Simulation summary

beta-CeOPZn by r2SCAN meta-GGA => magnetic moment per atom 0.00 μB/atom